A neutral C-on-Al antisite in Zr4AlC3 (space group P63/mmc) (48-atom cell, from the pure elements) was studied in HSE06 (remark: doubtful: it includes the strain energy of another functional's geometry), where its formation energy equals 3.13 eV.

Within HSE06, neutral Vac_{Mg} in rhombohedral K2MgC2O6 (space group No. 166) (44-atom cell, from the pure elements) (remark: doubtful: it includes the strain energy of another functional's geometry) is found to have a formation energy of 9.81 eV.

Within PBEsol+D3(BJ), neutral Vac_{O} (next to 3 Al) in trigonal CdAl2SnO6 (space group No. 164) (30-atom cell, from the pure elements) (remark: doubtful: it includes the strain energy of another functional's geometry) is found to have a formation energy of 6.34 eV.

Within r²SCAN+SOC, neutral Vac_{La} in tetragonal MgLa2Sn9 (space group No. 123) (24-atom cell, from the pure elements) is found to have a formation energy of 2.88 eV.

Within MACE-MPA-0+D3(BJ) (machine-learned potential), neutral Vac_{O} (next to 1 Lu, 1 Sc and 1 Ta) in monoclinic LuScTa2O8 (space group No. 3) (24-atom cell, from the pure elements) is found to have a formation energy of 6.87 eV.

Neutral Vac_{S} (site 1 of 8) in a sheet of PtSnNb2S8 (36-atom cell, from the pure elements) was studied in PET-MAD-S 1.6 (machine-learned potential), where its formation energy equals 1.51 eV.

Neutral Ba_{i} in monoclinic Ba4SbS2 (space group No. 11) (28-atom cell, from the pure elements) was studied in PET-MAD-S 1.6 (machine-learned potential), where its formation energy equals 2.49 eV.

Neutral Vac_{La} in tetragonal SrLaRu2Si2 (space group No. 99) (24-atom cell, from the pure elements) was studied in PET-OMAD-S (machine-learned potential), where its formation energy equals 2.66 eV.

A neutral Pb vacancy (site 1 of 6) in Pb8Se3Te5 (space group Pmm2) (32-atom cell, from the pure elements) was studied in PBEsol, where its formation energy equals 2.02 eV.

Neutral Vac_{Se} in hexagonal Zr5Pb3Se (space group No. 193) (36-atom cell, from the pure elements) was studied in PBEsol, where its formation energy equals 1.99 eV.

A neutral Ti-on-Mg antisite in MgTiCu4 (space group P4/mmm) (24-atom cell, from the pure elements) was studied in BLYP (remark: doubtful: it includes the strain energy of another functional's geometry), where its formation energy equals -0.16 eV.

Within LDA, neutral Cu_{Ag} in cubic AgCu2 (space group No. 227) (48-atom cell, Cu-rich) (remark: doubtful: it includes the strain energy of another functional's geometry) is found to have a formation energy of 0.79 eV.

Within MACE-MPA-0 (machine-learned potential), neutral Ta_{Nb} in monoclinic TaNbO5 (space group No. 5) (28-atom cell, from the pure elements) is found to have a formation energy of -1.06 eV.

Within PBEsol, neutral Vac_{Sc} in monoclinic Na2YScSe4 (space group No. 10) (32-atom cell, from the pure elements) (remark: doubtful) is found to have a formation energy of 7.69 eV.

Within PBEsol, neutral Vac_{Y} in tetragonal BaYCuNiO5 (space group No. 99) (36-atom cell, from the pure elements) is found to have a formation energy of 10.51 eV.

Within PBEsol, a neutral In-on-Ga antisite in Ba3In3Ga2 (space group P63/mmc) (32-atom cell, from the pure elements) is found to have a formation energy of -0.06 eV.

Within HSE06, a neutral Se-on-As antisite in a sheet of MnAsSe4 (36-atom cell, from the pure elements) (remark: doubtful: it includes the strain energy of another functional's geometry) is found to have a formation energy of 0.82 eV.

Within HSE06, neutral Vac_{Sb} (site 6 of 7) in monoclinic InGa5AlSb7 (space group No. 8) (28-atom cell, from the pure elements) (remark: doubtful: it includes the strain energy of another functional's geometry) is found to have a formation energy of 3.38 eV.

Within N12, neutral N_{i} in tetragonal Hf5Cu3 (space group No. 123) (32-atom cell, Hf-rich) (remark: doubtful: it includes the strain energy of another functional's geometry) is found to have a formation energy of -2.21 eV.

Neutral Vac_{Sr} in triclinic Ba8Sr2Ca (space group No. 2) (33-atom cell, from the pure elements) was studied in HSE06 (remark: doubtful: it includes the strain energy of another functional's geometry), where its formation energy equals 0.98 eV.

Within PBEsol, a neutral O interstitial in La4SbP2Se (space group P2/m) (32-atom cell, from the pure elements) is found to have a formation energy of -3.22 eV.

Neutral Sn_{Au} (site 3 of 4) in tetragonal Au9Ag2Sn (space group No. 123) (24-atom cell, from the pure elements) was studied in r²SCAN+SOC (remark: doubtful), where its formation energy equals 0.01 eV.

Within HSE06, neutral Vac_{Co} (8-fold site) in trigonal Ti2Co4Al3 (space group No. 164) (36-atom cell, from the pure elements) (remark: doubtful: it includes the strain energy of another functional's geometry) is found to have a formation energy of 2.05 eV.

Within LDA, neutral Ge_{i} in monoclinic SnGe4O9 (space group No. 5) (28-atom cell, from the pure elements) (remark: doubtful: it includes the strain energy of another functional's geometry) is found to have a formation energy of 1.14 eV.